Calculated properties

Na2AlGaF8 (space group Amm2); r²SCAN (remark: doubtful: the cell and its end members may not have kept one structure); energy of mixing from NaAlF4 and NaGaF4 in the Cmcm structure 5.229 meV/atom